First-principles data

Calculations on TlAsO2 (010) (space group #9) with HSE06, as a correction to r²SCAN+rVV10 (remark: a learned potential puts a cut that couldn't be used 0.06 J/m² lower) yield an ionization energy of the lowest-energy surface (HSE06) of 5.89 eV and an EA (HSE06) of 2.69 eV.
Calculations on Y2Ir2O7 (space group Fd-3m) with r²SCAN+rVV10 yield a ρ of 8.60 g cm⁻³, an energy relative to competing phases of -29 meV per atom, a cohesive energy of 6.33 eV per atom and a DOS(EF) of 0.25 per eV per atom.
With r²SCAN+rVV10, we obtain for Bi2TeS2 (11-20) (space group #160) a surface energy γ of 0.55 J/m2.
With r²SCAN+D4, we obtain for chalcostibite CuSbS2 (space group Pnma) a magnetization M of 0.00 Bohr magnetons per atom.